compound  space group  system  functional  remark  formation enthalpy [eV]
Pt3TeS3Se2  Cm, No. 8  neutral point defect S_Pt (next to 3 S, 1 Se and 2 Te), 27-atom supercell, referenced to the pure elements  PBE  doubtful: it includes the strain energy of another functional's geometry  1.70